Simulation summary

HfW2Ti5C8 (C2/m) by DFT (PBE) => electronic density of states near the Fermi level (within about 0.4 eV) 0.277 states/eV per atom, G$_{Hill}$ 199.1 GPa, E$_{Hill}$ 481.0 GPa, ν$_H$ 0.208, isotropic aggregate V$_P$ 7.883 km s⁻¹, transverse sound velocity v$_t$ of the polycrystalline aggregate 4.786 km s⁻¹
AuNi$_2$ intermetallic (I4/mmm), spins alternating (110) planes by LAK (remark: doubtful) => electronic density of states near the Fermi level (within about 0.4 eV) 0.968 states/eV per atom
ZrTi$_2$N$_3$ (zirconium titanium nitride) (C2/m), Immm order by DFT (r2SCAN) => electronic density of states near the Fermi level (within about 0.4 eV) 0.417 states/eV per atom
W6C5 (C2/m), +1.5% uniaxial strain along [100] by DFT (PBE) => electronic density of states near the Fermi level (within about 0.4 eV) 0.355 states/eV per atom, E$_{strain}$ 3.788 meV per atom, applied uniaxial stress (σ > 0 for tension) 7.032 GPa
Hf$_2$Ta$_3$Nb$_2$C$_7$ (hafnium tantalum niobium carbide) (I4mm) by DFT (PBEsol) => electronic density of states near the Fermi level (within about 0.4 eV) 0.296 states/eV per atom
Si7Ge3Sn4 (R3m), +1% biaxial strain in the (10-10) plane by DFT (r2SCAN) => electronic density of states near the Fermi level (within about 0.4 eV) 0.104 states/eV per atom
TaNbO$_4$ (tantalum niobium oxide) (P2$_1$/c), -1.5% biaxial strain in the (010) plane by TPSS => electronic density of states near the Fermi level (within about 0.4 eV) 0.393 states/eV per atom
K$_4$Pd$_3$AuPb$_4$ intermetallic (C222) by DFT (r2SCAN) => electronic density of states near the Fermi level (within about 0.4 eV) 0.351 states/eV per atom
Mn$_4$Zn$_3$Pd intermetallic (Im$\bar{3}$m) by WC => electronic density of states near the Fermi level (within about 0.4 eV) 0.636 states/eV per atom, largest on-site spin moment 3.401 Bohr magnetons
Ni2CuAl (P3m1) by DFT (PBE) => electronic density of states near the Fermi level (within about 0.4 eV) 0.600 states/eV per atom
Hf2Zr3TaN6 (P3m1), -1.5% biaxial strain in the (0001) plane by DFT (PBE) => electronic density of states near the Fermi level (within about 0.4 eV) 0.302 states/eV per atom, E$_{strain}$ 9.886 meV per atom, mean in-plane stress σ$_∥$ (positive = tensile) -9.002 GPa
klockmannite cupric selenide by TPSS => electronic density of states near the Fermi level (within about 0.4 eV) 0.326 states/eV per atom
ZrTiAs$_2$ (zirconium titanium arsenide) (P$\bar{6}$m2), P-6m2 order with 9% unlike pairs by BLYP => electronic density of states near the Fermi level (within about 0.4 eV) 0.559 states/eV per atom, relative energy taking the P$\bar{6}$m2 atomic ordering with 27% unlike-species pairs as zero 2.595 meV per atom
MnVO$_4$ (manganese vanadium oxide) (P2$_1$/c), +1.6% biaxial strain in the (010) plane by DFT (PBE) => electronic density of states near the Fermi level (within about 0.4 eV) 0.341 states/eV per atom, spin polarisation near the Fermi level 64.58 %, largest on-site spin moment 2.753 Bohr magnetons, E$_{strain}$ 4.735 meV per atom, mean in-plane stress σ$_∥$ (positive = tensile) 4.828 GPa
PbSi11 (P3m1) by GFN1-xTB (tight binding) => electronic density of states near the Fermi level (within about 0.4 eV) 0.194 states/eV per atom
AuGaTe$_2$ (gold gallium telluride) (I4/mcm) by DFT (PBE) => electronic density of states near the Fermi level (within about 0.4 eV) 0.282 states/eV per atom